First-principles data

In₂TaTi₃ (10-10) (P-3m1), 12.1 Å slab by PBEsol => density of states within about 0.2 eV of the Fermi level 1.033 states/eV per atom
TiTaMo3 (Fmm2), (010) surface, 4.5 Å film by r²SCAN+SOC => work function 4.62 eV
ZrPd12Bi3 (P4/mmm) by HISS (remark: doubtful: the average over energy may be far from the value at the Fermi level itself, and can even change the other way) => density of states within about 0.4 eV of the Fermi level 0.391 states/eV per atom
SrPd2Bi (Pna21), (100) surface, 11.6 Å film by MS1 => work function 2.72 eV
Zr₂Hf₃C₄N (R-3m), Va_C× (next to 6 Hf), 30-site supercell by r2SCAN => density of states within about 0.4 eV of the Fermi level 0.198 states/eV per atom
Ru₅Ta₂As (100) (Pbam), 13.5 Å slab by PBEsol => work function 4.30 eV
Al₂InB₃N₆ (Cm), Bᵢ×, 36-site supercell by WC (remark: doubtful: the moment doesn't fit the electron count, so bands are partly filled on this k-mesh) => net spin moment of the cell 0.545 μB, largest spin moment on one atom 0.055 μB
SrS₃ (010) (Aea2), 4.0 Å slab by PBEsol => electron affinity 3.28 eV
KIBr2 (R-3m), Se substituting for Br, 1 in 14 by PBEsol => substitution energy 1.87 eV
Heusler CuNi₂Sb (110), 8.3 Å slab by HSE12s+SOC => work function 4.73 eV
FeNi2, (001) film, about 9 Å thick, with Pt for the outermost Fe by HSE06 => calculated band gap 0.00 eV
IrNiKCl₆ (P312) by HSE06 => calculated widest gap near the Fermi level 3.560 eV, calculated gap between filled and empty levels 3.560 eV, largest spin moment on one atom 1.663 μB
Al₂AuPtCa (P4/nmm), Va_Al× (5-fold site), 30-site supercell by r2SCAN => density of states within about 0.4 eV of the Fermi level 0.462 states/eV per atom
Rh₇Cr (Fm-3m), Va_Cr×, 32-site supercell by optPBE-vdW (remark: doubtful) => net spin moment of the cell 4.782 μB
CdHg3Se4 (P-43m) by Stillinger-Weber (force field) => volume 28.0 Å³ per atom
Bi₄La₈SbTe₃ (R-3m), Va_Bi× (site 2 of 2), 32-site supercell by BEEF-vdW => density of states within about 0.4 eV of the Fermi level 0.737 states/eV per atom